Computed values

DFT (r2SCAN) gives ordered Si0.5Sn0.5 (F-43m) (+1.5% biaxial strain in (111), no Poisson relaxation) an average distance from each atom to its closest neighbor of 2.618 Å, a shortest Si–neighbor distance in the first coordination shell of 2.618 Å and a maximum distance from Si to its first-shell neighbors of 2.635 Å.
rMS-RPBEl predicts that CeCuCd (P-62m) (remark: doubtful: it includes the strain energy of another functional's geometry) has an E_f of -0.15 eV/atom.
r²SCAN+SOC predicts that LaPdPtGe2 (C2) has a density of states within about 0.4 eV of the Fermi energy of 0.492 states/eV per atom.
DFT-LDA predicts that MoS2 (Pa-3) (under 2 GPa pressure) has a magnetic moment per atom of 0.33 μB/atom.
BLYP predicts that ZrCuGe (P4/nmm) has a volume of 17.4 A^3/atom.
PBEsol+SOC gives VTiAs2 (Pmc21) (on the lattice of VCrAs2) a calculated band gap of 0.00 eV.
DFT (r2SCAN) predicts that 9R-BaGeO3 has a bulk modulus K of 128 GPa.
WC predicts that Ni2Ge (P-62m) (remark: doubtful: it includes the strain energy of another functional's geometry) has an E_f of -0.33 eV/atom. Experimentally, Ni2Ge (Pnma) has a formation enthalpy of -110.1 kJ/mol, or -0.3804 eV/atom.
r²SCAN50 predicts that ordered CuCNTe0.5Se0.5 (P3m1) has a calculated band gap of 4.74 eV.
PET-OMat-S (machine-learned potential) predicts that LaIrGa5 (P4/mmm) has a volume of 19.9 A^3/atom.
DFT-LDA gives InGaNSb (P3m1) an E_f of 0.03 eV/atom.
DFT (PBEsol) predicts that Ni2AgCu2Al5 (C2/m) has an E_f of -0.37 eV/atom.
hybrid DFT (HSE06) predicts that AgCuInGaSe4 (I-4) has a volume of 25.0 A^3/atom.
AM05 gives Li4CuBr5 (R3m) (-1% uniaxial strain along [11-20]) an electron effective mass m* of 0.36 m0.
DFT (r2SCAN) predicts that ordered In0.2Al0.8As0.2P0.2Sb0.6 (Cm) has a volume of 27.0 A^3/atom.
hybrid DFT (HSE06) predicts that NbNi2Al8 (Immm) (biaxially strained by +3% in the (100) plane) has a calculated band gap of 0.00 eV.